DFT results

* YMgCu2 in P63/mmc, (10-10) surface, ending in half a plane of Mg over YCu2: r²SCAN γ_surf 1.3 J/m^2
* Rb₂UO₂Cl₄·2H₂O (010) in P-1, outermost layer Cl, subsurface H: r²SCAN change in distance of the outermost Cl atoms from the slab midplane on relaxation -0.05 Å
* delta-WN in P-6m2, isolated Si impurity: r²SCAN (remark: it replaces W) enthalpy of solution at saturation 2.98 eV, volume change ΔV -0.9 Å³ per solute atom
* CaBr2·6H2O in P321, Cl on O's site, site 3e at 0.3 0 0, in the growth that favours it most: r²SCAN+rVV10 with HSE06 band edges ΔH_f (E_F = E_VBM + E_g/2) 2.55 eV
* SrY₂S₄ in Pnma, hydrogen interstitial defect: r²SCAN with HSE06 band edges (+1/-1) charge transition level above the VBM 1.87 eV, (+1/-1) charge transition level below the CBM 0.89 eV
* MgBeSe₂ in I-42d, magnesium vacancy defect: r²SCAN with HSE06 band edges (remark: further charges may be stable) emission bandwidth at 300 K for electron capture by a center of charge -1 0.41 eV
* Bi₄SeS₅ in C2/m, selenium vacancy defect: r²SCAN+rVV10 with HSE06 band edges (remark: further charges may be stable) (+2/0) charge transition level above the VBM 0.39 eV, (+2/0) charge transition level below the CBM 0.60 eV
* BaNdGaO₄ in P2₁2₁2₁, oxygen vacancy defect, on the 4a site, fractional coordinates 0.24, 0.45, 0.3: r²SCAN with HSE06 band edges (remark: further charges may be stable) no-phonon line energy for hole trapping by the defect in charge state 0 2.90 eV, Franck-Condon shift d_FC for capture of a hole by a center of charge 0 1.14 eV, average phonon energy for hole capture in charge state 0 48 meV, Huang–Rhys factor S (lower bound, hole capture, q = 0) 23.6, classical energy barrier for hole capture by multiphonon emission at charge 0 0.68 eV, emission peak energy for radiative hole capture in charge state 0 1.76 eV
* Ag₂Al₂Te₃Se in C2, selenium on the aluminum site: r²SCAN+rVV10 with HSE06 band edges emission bandwidth at 300 K for electron capture by a center of charge 0 0.33 eV
* Ra₂SrSe₃ in P-3m1, substitutional lanthanum on the radium site, at the allowed chemical potentials that minimize its formation energy: r²SCAN+rVV10 with HSE06 band edges (remark: further charges may be stable) ΔH_f (E_F = E_VBM + E_g/2) -0.79 eV
* luzonite-type InGa₃P₄ (100) in P-43m, outermost layer half a layer of Ga, subsurface 2 P, from the bulk band edges: HSE conduction band minimum below the vacuum level 3.3 eV
* YScO3 in Pnma, N on O's site, site 8d at 0.19 0.57 0.69, in the growth that favours it most: r²SCAN with HSE06 band edges ΔH_f (E_F = E_VBM + E_g/2) 1.28 eV
* Ca₂PtSnO₆ in P2₁/c, calcium vacancy defect, at the allowed chemical potentials that minimize its formation energy: r²SCAN with HSE06 band edges (remark: further charges may be stable) formation energy at the VBM for charge state -1 4.55 eV, formation energy at the VBM for charge state -2 5.28 eV
* CaCo2As2 in I4/mmm, (001) surface, ending in half a plane of Ca over As: r²SCAN E_vac − E_F 1.9 eV
* BiSb₃Te₆ in Cm, tellurium on the antimony site, at (0.5, 0, 0.5) on Wyckoff site 2a, growth optimized to form this defect: r²SCAN+rVV10 with HSE06 band edges formation energy at the VBM for charge state +1 0.41 eV, formation energy at the VBM for charge state 0 0.80 eV, formation energy at the VBM for charge state -1 1.25 eV, formation energy at the VBM for charge state -2 2.03 eV, formation energy at the VBM for charge state -3 2.69 eV
* Cu₂GaAl₃ (001) in P-4m2, outermost layer GaAl, subsurface Cu and, on the other side, outermost layer Cu, subsurface 2 Al: r²SCAN mean specific surface energy 1.62 J/m^2, mean direction-averaged surface stress (tensile positive) 0.6 N/m